RbPdRhF6 (Imma); r²SCAN shifted to the HSE06 gap; refractive index n_a at 589 nm 1.74; refractive index along the b axis at 589 nm 1.78; refractive index along the c axis at 589 nm 1.75
Fr3Ca2I2Cl5 (I4/mmm); r²SCAN+rVV10 shifted to the HSE06 gap; ordinary index n_o at 589 nm (E ⊥ c) 1.78; refractive index along the c axis at 589 nm 1.80
TlCdScF6 (Imma); r²SCAN shifted to the HSE06 gap; refractive index n_a at 589 nm 1.56; refractive index along the b axis at 589 nm 1.56; refractive index along the c axis at 589 nm 1.58
Cs2AgCdCl5 (Cmc2_1); r²SCAN+rVV10 shifted to the HSE06 gap; refractive index n_a at 589 nm 1.76; refractive index along the b axis at 589 nm 1.75; refractive index along the c axis at 589 nm 1.74
InTiVF6 (C2/c); r²SCAN+U shifted to the HSE06 gap; refractive index (589 nm, nearly ⊥ ab plane) 1.62; refractive index along the b axis at 589 nm 1.65; 589 nm refractive index along an indicatrix axis inclined at 4° to a 1.67
K3LaTb2Se6 (C2/m); r²SCAN+rVV10 shifted to the HSE06 gap; refractive index along c* at a wavelength of 589 nm 2.30; refractive index along the b axis at 589 nm 2.47; refractive index n_a at 589 nm 2.47
Bi2Mo3O12 (C2/c); r²SCAN shifted to the HSE06 gap; refractive index along the b axis at 589 nm 2.29; 589 nm refractive index along an indicatrix axis inclined at 27° to a 2.39; principal refractive index at 589 nm (axis inclined 46° to c) 2.45
K2InSn2Cl7 (Imm2); r²SCAN+rVV10 shifted to the HSE06 gap; refractive index n_a at 589 nm 2.19; refractive index along the b axis at 589 nm 2.01; refractive index along the c axis at 589 nm 1.94
La4TiO4Se4 (C2/m); r²SCAN shifted to the HSE06 gap; refractive index along the c axis at 589 nm 2.46; refractive index n at 589 nm for polarisation normal to (100) 2.55; refractive index along the b axis at 589 nm 3.82
YAgCdF6 (P4_2nm); r²SCAN shifted to the HSE06 gap; ordinary index n_o at 589 nm (E ⊥ c) 1.51; refractive index along the c axis at 589 nm 1.54
C8H8Cl4N4Zn (Cmcm); r²SCAN+rVV10 shifted to the HSE06 gap; refractive index n_a at 589 nm 1.92; refractive index along the b axis at 589 nm 1.93; refractive index along the c axis at 589 nm 1.81
IrPCl2 (P3m1); r²SCAN+rVV10 shifted to the HSE06 gap; ordinary index n_o at 589 nm (E ⊥ c) 2.76; refractive index along the c axis at 589 nm 2.53
RbSbS3 (P21); r²SCAN+rVV10 shifted to the HSE06 gap; refractive index along the b axis at 589 nm 2.41; principal refractive index at 589 nm (axis inclined 24° to c) 2.52; 589 nm refractive index along an indicatrix axis inclined at 32° to a 2.73
CsYBeF6 (P21/m); r²SCAN shifted to the HSE06 gap; 589 nm index of refraction with vibration direction approximately normal to (100) 1.49; principal refractive index at 589 nm (axis inclined 9° to c) 1.49; refractive index along the b axis at 589 nm 1.50
YMoN3 (Ama2); r²SCAN shifted to the HSE06 gap; refractive index n_a at 589 nm 3.08; refractive index along the b axis at 589 nm 2.90; refractive index along the c axis at 589 nm 2.99
RbS2IO8 (C2/m); r²SCAN shifted to the HSE06 gap; 589 nm index of refraction with vibration direction approximately normal to (100) 1.52; refractive index along the b axis at 589 nm 1.84; principal refractive index at 589 nm (axis inclined 6° to c) 1.88
CoAuO2 (P6_3/mmc); r²SCAN+U shifted to the HSE06 gap; ordinary index n_o at 589 nm (E ⊥ c) 4.58; refractive index along the c axis at 589 nm 3.45
C8H16CuN4O2 (P-1); r²SCAN+rVV10 shifted to the HSE06 gap; principal refractive index at 589 nm (axis inclined 42° to c) 1.54; 589 nm refractive index along an indicatrix axis inclined at 48° to a 1.60; index of refraction at 589 nm along a principal axis tilted 21° from b 1.80
Na2MnSiO4 (Pc); r²SCAN+U shifted to the HSE06 gap; principal refractive index at 589 nm (axis inclined 23° to c) 1.62; 589 nm refractive index along an indicatrix axis inclined at 14° to a 1.63; refractive index along the b axis at 589 nm 1.63
ordered K1.5Na0.5HfO3 (C2/m); r²SCAN shifted to the HSE06 gap; refractive index along c* at a wavelength of 589 nm 1.81; refractive index along the b axis at 589 nm 1.85; refractive index n_a at 589 nm 1.85
TlTmIn2Cl6 (R-3); r²SCAN+rVV10 shifted to the HSE06 gap; ordinary index n_o at 589 nm (E ⊥ c) 2.03; refractive index along the c axis at 589 nm 2.07
K2ThSe3 (C2/m); r²SCAN+rVV10 shifted to the HSE06 gap; refractive index along c* at a wavelength of 589 nm 2.25; refractive index along the b axis at 589 nm 2.36; refractive index n_a at 589 nm 2.37
CsAsTeO6 (P312); r²SCAN shifted to the HSE06 gap; ordinary index n_o at 589 nm (E ⊥ c) 1.77; refractive index along the c axis at 589 nm 1.71
C14H11Br2N (P2_1); r²SCAN+rVV10 shifted to the HSE06 gap; 589 nm refractive index along an indicatrix axis inclined at 20° to a 1.66; refractive index along the b axis at 589 nm 2.05; principal refractive index at 589 nm (axis inclined 25° to c) 2.20
CsAgPtF6 (P312); r²SCAN shifted to the HSE06 gap; ordinary index n_o at 589 nm (E ⊥ c) 1.57; refractive index along the c axis at 589 nm 1.53
C26H32N2O13 (C2); r²SCAN+rVV10 shifted to the HSE06 gap; 589 nm refractive index along an indicatrix axis inclined at 25° to a 1.64; refractive index along the b axis at 589 nm 1.66; principal refractive index at 589 nm (axis inclined 52° to c) 1.72
Tl2U3WO12 (P-1); r²SCAN+U shifted to the HSE06 gap; principal refractive index at 589 nm (axis inclined 31° to c) 2.11; index of refraction at 589 nm along a principal axis tilted 52° from b 2.12; principal refractive index at 589 nm (axis inclined 59° to c) 2.14
Ac2H2TeS (P-3m1); r²SCAN shifted to the HSE06 gap; ordinary index n_o at 589 nm (E ⊥ c) 2.72; refractive index along the c axis at 589 nm 2.74
C16H17ClN4OS (P-1); r²SCAN+rVV10 shifted to the HSE06 gap; 589 nm refractive index along an indicatrix axis inclined at 37° to a 1.71; principal refractive index at 589 nm (axis inclined 21° to c) 1.74; index of refraction at 589 nm along a principal axis tilted 31° from b 1.91
suolunite (Ca2Si2O5(OH)2·H2O) (Fdd2); r²SCAN shifted to the HSE06 gap; refractive index n_a at 589 nm 1.62; refractive index along the b axis at 589 nm 1.63; refractive index along the c axis at 589 nm 1.63; vs measured: refractive index 1.623 (suolunite, at 589 nm, greatest principal value)
CoSI (C2/m); r²SCAN+rVV10 shifted to the HSE06 gap; refractive index n at 589 nm for polarisation normal to (100) 3.60; refractive index along the c axis at 589 nm 4.31; refractive index along the b axis at 589 nm 5.27
Tl2AuBr4 (P4/mmm); r²SCAN+rVV10 shifted to the HSE06 gap; ordinary index n_o at 589 nm (E ⊥ c) 1.68; refractive index along the c axis at 589 nm 2.07